With DFT-r2SCAN, we obtain for Cr3MgNa4O12 in Ia-3, No. 206 a net moment of 0.00 μB/atom.
Calculations on AsP7 in Cm, No. 8 with rev-vdW-DF2 yield a net moment of 0.00 μB/atom.